DFT results

crystal  system  method  remark  most negative segregation energy among the sites, from the most stable site in bulk Ru (negative = attractive) [eV]
S at the Σ7 STGB (boundary plane (21-30), tilt axis [0001]) in hcp Ru  1.64 solute atoms per nm²  DFT-PBEsol  the same calculation in r2SCAN missed its lab check  -2.41